Calculated properties

Formula; Symmetry; Case; Method; Largest spin moment on one atom [μB]
NiMn6YO12; C2/m, #12; -; PBE+U; 4.050
VMoP2I2; P-6m2, #187; at 1.5 GPa; HSEsol; 1.723
Fe9Ca4O17; C2, #5; -; r2SCAN; 4.080
V2PbO4; Cmmm, #65; -; r2SCAN; 1.860